Simulation summary

When an unsupported 6-cation-layer Hf0.5Zr0.5O2 (111) slab cleaved from the monoclinic P21/c phase (Hf and Zr in alternate planes, bare, 2 Y on Hf sites and 1 O vacancy per 49 Å² cell, dopants in the second cation layer) is calculated with PBEsol on r²SCAN+rVV10 geometries (remark: the same calculation in r2SCAN+rVV10 missed its lab check), the segregation energy of Y dopants from mid-film sites (negative if energetically favourable) is -0.555 eV per Y.